Calculated properties

We ran MACE-MPA-0 (machine-learned potential) on Te substituting for Sb in Sr2ZnSb2 in Ibam (1 in 12) and found that its substitution energy is -0.72 eV.
When O substituting for N (site 1 of 3) in Hf2Zr4CN5 in Pmmm (1 in 20) is calculated with BEEF-vdW (remark: doubtful: it includes the strain energy of another functional's geometry), the substitution energy is -1.55 eV.
We ran r2SCAN+rVV10 on Sb_S (next to 3 In and 1 Mg) in rhombohedral MgMnIn₄S₈ (magnesium manganese indium sulfide) in R3m, #160 (site fraction 1/16) (remark: not the ground state; doubtful: it includes the strain energy of another functional's geometry) and found that its substitution energy is 3.23 eV.
When Tl_In in tetragonal Cu₂InAlSe₄ (copper indium aluminum selenide) in I4̄2m, #121 (site fraction 1/4) is calculated with HSE06 (remark: doubtful: it includes the strain energy of another functional's geometry), the substitution energy is 1.10 eV.
When Li_Ni (next to 1 Co and 11 Ni) in tetragonal Co-Ni compound CoNi₈ in I4/mmm, #139 (site fraction 1/24) is calculated with r²SCAN, the substitution energy is 0.34 eV.
When Pb_In in tetragonal InGa₂AlAs₄ (indium gallium aluminum arsenide) in P4̄2m, #111 (site fraction 1/4) is calculated with LDA (remark: doubtful: it includes the strain energy of another functional's geometry), the substitution energy is 1.48 eV.
When Al_Mg (site 1 of 2) in monoclinic MgCd₂ZnO₄ (magnesium cadmium zinc oxide) in Cm, #8 (site fraction 1/4) is calculated with HSE06 (remark: doubtful: it includes the strain energy of another functional's geometry), the substitution energy is -0.97 eV.
When Sb_As (site 1 of 2) in rhombohedral Y₈SiAs₄S₃ in R3̄m, #166 (site fraction 1/8) is calculated with r²SCAN, the substitution energy is 1.19 eV.
When Cd_Ag (site 1 of 3) in orthorhombic Ba-Ag-Ga-Al compound Ba₂Ag₄Ga₃Al in C222, #21 (site fraction 1/12) is calculated with rev-vdW-DF2 (remark: doubtful: it includes the strain energy of another functional's geometry), the substitution energy is -0.18 eV.
We ran PBEsol on Ag_Bi in rhombohedral bismuth in R3̄m, #166 (site fraction 1/32) (remark: doubtful) and found that its substitution energy is 0.95 eV.
We ran PBEsol on Au_Pd (next to 5 Al and 7 Pd) in orthorhombic Pd-Al compound Pd₅Al₃ in Pbam, #55 (site fraction 1/20) and found that its substitution energy is 0.75 eV.
When As_N in cubic silver tetracyanoborate in P4̄3m, #215 (site fraction 1/16) is calculated with PET-OMat-S+D3(BJ) (machine-learned potential), the substitution energy is 2.73 eV.
When Y_Th (4-fold site) in rhombohedral thorium(IV) nitride in R3̄m, #166 (site fraction 1/21) is calculated with PBEsol, the substitution energy is 1.26 eV.
When Hf_Sr (next to 3 Au and 4 Cu) in monoclinic Sr-Au-Cu compound Sr₂AuCu in P2₁/m, #11 (site fraction 1/16) is calculated with r²SCAN, the substitution energy is 1.67 eV.
When Si_In (site 1 of 2) in monoclinic BaIn₂O₄ (barium indium oxide) in P2₁/m, #11 (site fraction 1/8) is calculated with r²SCAN, the substitution energy is -0.11 eV.
We ran PET-OMat-S (machine-learned potential) on Sb_Te (site 2 of 2) in trigonal Cd₃Zn₃S₄Te₂ in P3m1, #156 (site fraction 1/8) and found that its substitution energy is 1.44 eV.
We ran HSE06 on In_Ga in tetragonal Ga-Al compound Ga₂Al in P4/mmm, #123 (site fraction 1/36) and found that its substitution energy is 0.23 eV.
When Br_S in orthorhombic KNaS (potassium sodium sulfide) in Pnma, #62 (site fraction 1/8) is calculated with r²SCAN, the substitution energy is 1.35 eV.
We ran r²SCAN on Mn_Cu in cubic Rh-Cu-Al compound Rh₂CuAl in Fm3̄m, #225 (site fraction 1/8) and found that its substitution energy is -1.26 eV.
We ran r²SCAN on Bi_As (site 3 of 6) in monoclinic InGa₇P₂As₆ in Cm, #8 (site fraction 1/12) and found that its substitution energy is 1.29 eV.
We ran vdW-DF2 on Pt_Ir in tetragonal Rb₃IrO₄ (rubidium iridium oxide) in I4/mmm, #139 (site fraction 1/4) (remark: doubtful: it includes the strain energy of another functional's geometry) and found that its substitution energy is 1.34 eV.
We ran PBEsol on Ir_Co (8-fold site) in tetragonal Fe-Co compound Fe₂Co₃ in I4/mmm, #139 (site fraction 1/15) and found that its substitution energy is 0.29 eV.
We ran rMS-RPBEl on Fe_Sn in orthorhombic CdSnPSb in I2₁2₁2₁, #24 (site fraction 1/8) (remark: doubtful: it includes the strain energy of another functional's geometry) and found that its substitution energy is 1.19 eV.
When Sb_Zn in cubic Ra₂ZnTeO₆ in Fm3̄m, #225 (site fraction 1/4) is calculated with HSE06 (remark: doubtful: it includes the strain energy of another functional's geometry), the substitution energy is 2.10 eV.
When C_As in monoclinic Cd₂Ge₂P₃As in C2, #5 (site fraction 1/4) is calculated with HSE06 (remark: doubtful: it includes the strain energy of another functional's geometry), the substitution energy is 3.47 eV.
When Bi_Ta in trigonal tantalum disilicide in P3₁12, #151 (site fraction 1/9) is calculated with r²SCAN, the substitution energy is 6.82 eV.
When Ni_Mg in anti-bixbyite magnesium nitride (site fraction 1/24) is calculated with PBEsol, the substitution energy is 3.02 eV.
We ran r2SCAN+SOC on W_Mo (site 1 of 3) in triclinic Mo₃VS₃Te₅ in P1, #1 (site fraction 1/6) (remark: doubtful: it includes the strain energy of another functional's geometry) and found that its substitution energy is 0.50 eV.
When Au_Hg in tetragonal Cu₂HgSnS₄ (copper mercury tin sulfide) in I4̄2m, #121 (site fraction 1/4) is calculated with HSE06 (remark: doubtful: it includes the strain energy of another functional's geometry), the substitution energy is 1.25 eV.
We ran HSE06 on N substituting for S in lautite (CuAsS) in Pnma (1 in 8) and found that its substitution energy is 2.58 eV.
When In_Zr in c-zirconium(IV) nitride in I4̄3d, #220 (site fraction 1/12) is calculated with TM (remark: doubtful: it includes the strain energy of another functional's geometry), the substitution energy is 5.77 eV.
We ran r²SCAN on Bi_P in hexagonal Ta₃AsP₂ in P6̄m2, #187 (site fraction 1/8) and found that its substitution energy is 4.41 eV.